Calculated properties

| crystal | symmetry | case | functional | remark | result | lab value |
|---|---|---|---|---|---|---|
| ordered InTe0.5Se0.5 | P63mc | Sn substituting for In (SnIn) (next to 1 In and 3 Se), on 1 of 16 sublattice sites | r²SCAN+D3(BJ) | - | energy of substitution 1.3 eV | - |
| thallous iodide (TlI) | Fm-3m | - | DFT-HSE06 | - | computed largest gap near EF 2.872 eV; computed electronic gap between occupied and empty levels 2.872 eV | TlI (Cmcm): band gap 2.8 eV |
| GaAlAsSb | P3m1 | (11-20) surface, 8.3 Å film | DFT-PBEsol | - | average nearest-neighbor distance 2.482 Å; vertical distance between the film's topmost and bottommost nuclei 7.119 Å; smallest interatomic separation 2.411 Å | - |
| zinc germanium nitride (ZnGeN2) | R3m | (11-20)-oriented surface, film 4.8 angstroms in thickness | DFT-PBE | - | valence band maximum below the vacuum level 5.6 eV | - |
| tungsten dinitride (WN2) | P63/mmc | (11-20)-oriented surface, film 4.4 angstroms in thickness | DFT-PBE | - | surface energy per unit area 3.2 J m-2 | - |
| InSc2Y2N5(100) slab | C2/m | film 19.2 angstroms in thickness | DFT-PBE | - | surface energy per unit area 2.6 J m-2 | - |
| tungsten disilicide (WSi2) | Immm | In substituting for Si (InSi), doped at 1 in 18, biaxially strained by -0.5% in the (100) plane | DFT-PBEsol | - | density of states N(E) averaged over approximately EF ± 0.4 eV 0.168 states/eV per atom | - |
| NiCoFe | I4mm | Zn substituting for Ni (ZnNi), 20% Zn substitution | DFT-PBEsol | - | unit-cell edge length a 2.462 Å; c-axis lattice parameter 10.67 Å; doped-site bond distance d_avg, averaged over the 12 nearest neighbours 2.507 Å; volumetric strain based on volume per atom 1.086 % | - |
| HgSnSe2 | Cm | two-dimensional (2D) nanosheet, 3L | r²SCAN+D3(BJ) | doubtful | conduction band minimum below the vacuum level 4.7 eV | - |
| β-gallium(II) sulfide | - | two-dimensional (2D) nanosheet, layer count 1 | PBEsol+D3 | - | conduction band minimum below the vacuum level 3.7 eV | - |
| NiZrSi2 | Pmn21 | - | SevenNet-l3i5 (machine-learned potential) | - | lowest Γ-point phonon frequency excluding acoustic modes (imaginary reported as negative) 92.09 cm^-1 | - |
| SnTiSe4 | - | Bi substituting for Se (BiSe) (next to 1 Sn and 2 Ti) in a sheet, 12.5% Bi substitution | RPBE+SOC | doubtful | E_vac − EF 5.0 eV | - |
| SnSi2CGe2 | P1 | - | DFT-r2SCAN | - | unit-cell edge length a 3.752 Å; b lattice parameter 7.583 Å; c-axis lattice parameter 8.523 Å | - |
| Zr2AlN | P63/mmc | (10-10) surface, 11.2 Å film | PET-OMat-S (machine-learned potential) | - | surface energy per unit area 1.9 J m-2 | - |
| MnBe3(111) slab | Pm-3m | film 5.6 angstroms in thickness | MACE-MPA-0 (machine-learned potential) | - | surface energy per unit area 2.2 J m-2 | - |
| ordered InSe0.5S0.5 | R3m | - | optB88-vdW | doubtful: it includes the strain energy of another functional's geometry | formation energy from the elements -0.6 eV atom⁻¹ | - |
| Ga3Li | Pm-3m | Hf substituting for Li (HfLi), on 1 of 8 sublattice sites | SevenNet-0 (machine-learned potential) | - | energy of substitution -0.6 eV | - |
| ZnCuSe2 | R3m | - | DFT (LDA) | doubtful: it includes the strain energy of another functional's geometry | formation energy from the elements -0.4 eV atom⁻¹ | - |
| LaY2AlO6 | Cmc21 | - | SevenNet-0 (machine-learned potential) | - | shear modulus (VRH average) 51.31 GPa; Hill-averaged Young's modulus 134.9 GPa; highest Gamma-point phonon wavenumber of the calculated cell 706.8 cm^-1; mixing enthalpy with respect to Cmc21 La3AlO6 and Cmc21 Y3AlO6 8.208 meV/atom; Poisson's ratio (Voigt–Reuss–Hill average) 0.314; longitudinal sound velocity vl (polycrystalline) 6.060 km s⁻¹ | - |
| ordered Ga0.5Al0.5P | R3m | neutral Al-on-Ga antisite (AlGa), 28-atom cell, μi = μi(pure element) | DFT-PBE | - | E_f -0.4 eV | - |
| GaSe | P63/mmc | (11-20) surface, 5.8 Å film | AM05 | doubtful: it includes the strain energy of another functional's geometry | surface energy per unit area 0.5 J m-2 | - |
| rutile magnesium fluoride | - | - | DFT-PBEsol | - | formation energy from the elements -3.6 eV atom⁻¹ | formation enthalpy -263.5 kcal/mol (single crystal, 298 K) |
| ordered InAs0.75P0.25 | P-43m | Ge substituting for As (GeAs), on 1 of 12 sublattice sites | PBE+D3(BJ) | doubtful: it includes the strain energy of another functional's geometry | energy of substitution 1.1 eV | - |
| Sn3Ge5 | Amm2 | - | DFT-PBE | - | unit-cell edge length a 4.323 Å; b lattice parameter 8.613 Å; c-axis lattice parameter 12.28 Å | - |
| ordered Hf0.5Zr0.5O2(110) slab | I41/a | film 5.4 angstroms in thickness | RPBE | - | conduction band minimum below the vacuum level 2.2 eV | - |
| ZnHgBeTe3(010) slab | Cm | film 6.4 angstroms in thickness | HSE06@PBE | - | valence band maximum below the vacuum level 5.7 eV | - |
| TiP-type zirconium monoarsenide | P63/mmc | Pb substituting for As (PbAs) (site 2 of 2), on 1 of 16 sublattice sites | DFT-r2SCAN | doubtful: it includes the strain energy of another functional's geometry | energy of substitution 2.4 eV | - |
| vanadium(III) oxybromide (VOBr) | Pmmn | two-dimensional (2D) nanosheet, 2L | DFT (LDA) | - | computed VBM–CBM gap 0.0 eV | - |
| NiCoGe2 | Pmn21 | neutral vacancy on the Co sublattice (VCo), 32-atom cell, μi = μi(pure element) | PET-OMat-S (machine-learned potential) | - | E_f 1.0 eV | - |
| PtSnS2Se2 | Pm | two-dimensional (2D) nanosheet, layer count 1 | PBE+D3(BJ) | doubtful | valence band maximum below the vacuum level 5.4 eV | - |
| CsRbGa2S4 | C2 | - | SCAN | doubtful: it includes the strain energy of another functional's geometry | mixing enthalpy with respect to C2/c CsGaS2 and C2/c RbGaS2 3.584 meV/atom | - |
| Sb2OTe2 | C2/m | two-dimensional (2D) nanosheet, layer count 1 | PBEsol+D3(BJ) | - | conduction band minimum below the vacuum level 3.5 eV | - |